Computed values

Ru2ZrSb [I4/mmm], (112) surface by DFT-r2SCAN => E_surf 1.27 J/m2